Simulation summary

Pb-substituted β-Ga2O3 (C2/m, Pb on Ga sites, Pb/(Pb+Ga) = 8.33 at.%, 3.2×10²¹ cm⁻³), neutral impurity under periodic boundary conditions, site surrounded by 6 O, site-symmetry group m (C_s), cell held at the undoped r2SCAN lattice, without spin-orbit coupling
functional: LAK on r2SCAN geometries
remark: not checked against measurements; its carriers are neither clearly free nor bound
calculated mean energy of the minority-spin Pb s level in the gap (above the valence band edge): 3.16 eV
calculated bottom of the minority-spin Pb s level in the gap (above the valence band edge): 2.47 eV
calculated top of the minority-spin Pb s level in the gap (above the valence band edge): 3.39 eV
filling of the minority-spin Pb s level in the gap: 1 %
share on Pb of the minority-spin Pb s level in the gap: 39 %